DFT results

tetragonal Ge1 Si1 Sn2 [No. 115] / SevenNet-0 (machine-learned potential) / formation energy: 0.09 eV per atom
monoclinic Ge2 Ni1 Pd1 [No. 11], superlattice period 1 + 1 / DFT-PBEsol / formation energy: -0.38 eV per atom
orthorhombic Ge2 Hf1 Si2 V2 Zr1 [No. 25], superlattice period 1 + 1 / rVV10 (remark: doubtful: it includes the strain energy of another functional's geometry) / formation energy: -0.19 eV per atom
Al2 Cu1 S4, 2D sheet / PET-OMat-S (machine-learned potential) (remark: doubtful: it includes the strain energy of another functional's geometry) / formation energy: -0.73 eV per atom
rhombohedral Fe1 Mn1 Ni1 Pt1 [No. 160] / DFT (LDA) (remark: not the ground state; doubtful: it includes the strain energy of another functional's geometry) / formation energy: 0.17 eV per atom
Cu2ZnSnSe2S2 [P-4], 2 + 2 superlattice / DFT-PBEsol / formation energy: -0.42 eV per atom
Ag2AlInTe4 [I-4], 1 + 1 superlattice / DFT (r2SCAN) / formation energy: -0.41 eV per atom
Li2CuHgSb2 [P3m1], 1 + 1 superlattice / DFT-PBEsol / formation energy: -0.30 eV per atom